Calculated properties

PBE+D3(BJ) run on monoclinic Mo1 S4 Ti1 [No. 10], on the lattice of WMoS4 finished: mean distance to the nearest neighbour = 2.387 Å, mean distance from the Ti site to its 6 nearest neighbours = 2.384 Å
PBEsol run on Sc3Ga2N5 [I4/mmm], on the lattice of Sc3In2N5 finished: mean distance to the nearest neighbour = 2.241 Å, mean distance from the Ga site to its 6 nearest neighbours = 2.267 Å
PBE run on monoclinic ordered Sn0.2Ge0.1Si0.7 [No. 8], +2% biaxial strain in the (010) plane, other dimensions held finished: mean distance to the nearest neighbour = 2.458 Å, shortest distance from Si to its first shell of neighbours = 2.411 Å, longest distance from Si to its first shell of neighbours = 2.664 Å
PBEsol run on cubic strontium titanium oxide [No. 221], +2.4% uniaxial strain along [111], other dimensions held finished: mean distance to the nearest neighbour = 2.120 Å, shortest distance from O to its first shell of neighbours = 1.962 Å, longest distance from O to its first shell of neighbours = 1.962 Å
PBEsol run on InSb3Se6, sheet finished: mean distance to the nearest neighbour = 2.762 Å, height between the outermost atoms = 6.761 Å, lattice constant a = 3.983 Å, lattice constant b = 6.910 Å, mean distance from the Se site to its first shell of neighbours = 2.853 Å
PBEsol run on monoclinic Al1 In2 P5 Sb2 [No. 8], on the lattice of In2Ga2AlP5 finished: mean distance to the nearest neighbour = 2.459 Å, mean distance from the Sb site to its 4 nearest neighbours = 2.709 Å
PBEsol run on θ-Ga2Cu [No. 123], on the lattice of Al2Cu finished: mean distance to the nearest neighbour = 2.491 Å, mean distance from the Ga site to its 4 nearest neighbours = 2.491 Å
PBE run on trigonal Hg3 S2 Se1 [No. 164], on the lattice of Pb3S2Se finished: mean distance to the nearest neighbour = 3.020 Å, mean distance from the Hg site to its 6 nearest neighbours = 3.039 Å
LDA run on rhombohedral ordered Ga0.5Al0.5Sb [No. 160], -3% biaxial strain in the (0001) plane, other dimensions held finished: mean distance to the nearest neighbour = 2.572 Å, shortest distance from Al to its first shell of neighbours = 2.576 Å, longest distance from Al to its first shell of neighbours = 2.608 Å
PBE run on germanium monosulfide, nanosheet finished: mean distance to the nearest neighbour = 2.424 Å, height between the outermost atoms = 2.565 Å, lattice constant a = 3.652 Å, lattice constant b = 4.474 Å, mean distance from the S site to its 3 nearest neighbours = 2.453 Å
PBEsol run on Hf1 Pt1 S1 Se3, nanosheet, +3% biaxial strain in its plane finished: mean distance to the nearest neighbour = 2.511 Å, height between the outermost atoms = 3.167 Å, shortest distance from S to its first shell of neighbours = 2.489 Å, longest distance from S to its first shell of neighbours = 2.494 Å
PBEsol run on orthorhombic bismuth tantalate [No. 65], on the lattice of BiVO4 finished: mean distance to the nearest neighbour = 1.983 Å, mean distance from the Ta site to its 6 nearest neighbours = 1.962 Å
r²SCAN run on Pb2FeTaO6 [Fm-3m], +3% uniaxial strain along [111], other dimensions held (remark: not the ground state) finished: mean distance to the nearest neighbour = 2.168 Å, shortest distance from Ta to its first shell of neighbours = 1.997 Å, longest distance from Ta to its first shell of neighbours = 1.997 Å
PBE run on chalcopyrite CuAlSe2 [I-42d], on the lattice of CuGaSe2 finished: mean distance to the nearest neighbour = 2.448 Å, mean distance from the Al site to its 4 nearest neighbours = 2.444 Å
PBE+D3(BJ) run on trigonal Pb3 S4 Se4 Zr1 [No. 156], on the lattice of ZrSn3S4Se4 finished: mean distance to the nearest neighbour = 2.705 Å, mean distance from the Pb site to its 6 nearest neighbours = 2.747 Å
PBEsol run on NbSSe, sheet, +4.5% uniaxial strain in its plane, at right angles to a shortest lattice vector finished: mean distance to the nearest neighbour = 2.502 Å, height between the outermost atoms = 3.186 Å, shortest distance from S to its first shell of neighbours = 2.455 Å, longest distance from S to its first shell of neighbours = 2.484 Å, transverse strain in the plane = -1.302 %